Calculated properties

Task: estimate the DFT-r2SCAN result for Pt2NiCu9 (Cmmm) (+1.5% biaxial strain in the (001) plane).
Answer: cell volume per atom 12.1 A^3/atom

Task: estimate the rSCAN result for Hf6PtAl2 (P-62m, #189).
Answer: mean density of states in a window of roughly ±0.2 eV centred on EF 0.747 states/eV per atom

Task: estimate the vdW-DF3-opt2 result for RhGe2 (Fm-3m, #225).
Answer: mean density of states in a window of roughly ±0.2 eV centred on EF 0.424 states/eV per atom, Fermi velocity averaged over the Fermi surface 7.404 10⁵ m/s, polycrystalline shear modulus in the Voigt-Reuss-Hill approximation 15.05 GPa, Hill-averaged Young's modulus 43.50 GPa, c11 149.9 GPa and c12 122.3 GPa

Q: What does DFT-r2SCAN give for TiMoAlC (P-3m1, #164)?
A: The ΔHf is -0.54 eV atom⁻¹.

Q: What does DFT-r2SCAN give for TaNi2Si2 (I4/mmm, #139)?
A: The calculated Eg is 0.00 eV.

Q: What does DFT (LDA) give for C4H8N10O8 (P-1, #2) ((010)-plane biaxial strain: -0.8%) (remark: doubtful)?
A: The hole effective mass mh* harmonically averaged over directions is 6.411 m₀.

Task: estimate the DFT-r2SCAN result for IrCo2 (Fd-3m, #227).
Answer: bulk elastic modulus 265 GPa

Task: estimate the vdW-DF2 result for SrMg5Se6 (C2/m, #12).
Answer: calculated Eg 2.35 eV

Q: What does DFT-r2SCAN give for Na2TiN2 (P-3m1, #164) (lattice fixed to that of Cu2TiN2) (remark: doubtful: the result may have an error that comes from the set-up or the analysis)?
A: The c44 is 57.71 GPa.

Task: estimate the SevenNet-0 (machine-learned potential) result for La3Ni2Sn7 (Cmmm) (-1.6% uniaxial strain along [010]).
Answer: strain energy Es 1.119 meV atom⁻¹ and σ (uniaxial, tension positive) -0.890 GPa

Q: What does DFT-HSE06 give for AuZn2Pb (P4/mmm)?
A: The calculated Eg is 0.00 eV.

Task: estimate the DFT-HSE06 result for ordered MgGe0.5Si0.5P2 (I-4, #82).
Answer: calculated Eg (direct) 2.119 eV

Q: What does BLYP give for LaZnPb (P6_3mc, #186)?
A: The mean density of states in a window of roughly ±0.2 eV centred on EF is 0.706 states/eV per atom.

Task: estimate the WC result for SrY2Te4 (P2/m).
Answer: hole effective mass mh* harmonically averaged over directions 0.290 m₀

Task: estimate the PBEsol+SOC result for RbFeSe2 (C2/c, #15).
Answer: magnetic moment 0.00 μB per atom

Q: What does DFT-PBEsol give for Ag4Hg5Al (P4/mmm, #123)?
A: The calculated Eg is 0.00 eV.